Ti2InAl (I-4m2) by r2SCAN meta-GGA -> DOS within ~0.2 eV of E_F 0.478 states/eV per atom, Fermi-surface average of v_F 2.708 10⁵ m/s, intraband plasma frequency ω_p (isotropic average) 2.323 eV, Drude plasma frequency for light polarized in the basal plane 2.163 eV, intraband plasma frequency ω_p (E ∥ c) 2.612 eV, ⟨ρλ⟩ (orientational average) 29.11 10⁻¹⁶ Ω m²
intermetallic Ir2PtNiAl2 (P4mm, no. 99) by WC -> DOS within ~0.2 eV of E_F 0.755 states/eV per atom
intermetallic Nb2Cu3 (Immm, no. 71) by vdW-DF2 -> DOS within ~0.2 eV of E_F 0.788 states/eV per atom
intermetallic Cu5ZnAl2 (Cmmm, no. 65) by GGA-PBEsol -> DOS within ~0.2 eV of E_F 0.208 states/eV per atom